Calculated properties

B19 PtTi (space group Pmma, #51) by OFR2 -> density of states within about 0.2 eV of the Fermi level 0.945 states/eV per atom, mean Fermi velocity 3.388 10⁵ m/s
intermetallic La₄Co₂ZnCd₂ (space group Pm, #6), +1.5% biaxial strain in the (001) plane by r2SCAN meta-GGA -> density of states within about 0.2 eV of the Fermi level 0.731 states/eV per atom, energy relative to the unstrained cell 2.150 meV/atom, mean in-plane stress, positive in tension 0.997 GPa
tungsten boride (WB₂) (space group R3̄m, #166) by BEEF-vdW -> formation energy -0.34 eV/atom
InGa2TeSe2, sheet, +2% uniaxial strain in its plane, at right angles to a shortest lattice vector by HSE06@PBE (remark: doubtful) -> ionization potential 5.61 eV
indium aluminum sulfide (InAlS₃) (space group P6₃/mmc, #194), +2% biaxial strain in the (10-10) plane by DFT (PBEsol) (remark: doubtful) -> hole mass (harmonic mean over directions) 0.807 m_e
BaGeAs₂O₈ (space group C2/m, #12) by HSE06 hybrid DFT -> volume 14.2 Å³/atom
C₅H₆N₂O₄ (space group P1̄, #2), at 1.5 GPa by LC-ωPBE -> calculated band gap 10.73 eV
potassium scandium indium oxide (K₂ScInO₄) (space group P6̄m2, #187), -1% biaxial strain in the (0001) plane by DFT (PBEsol) -> calculated band gap 2.58 eV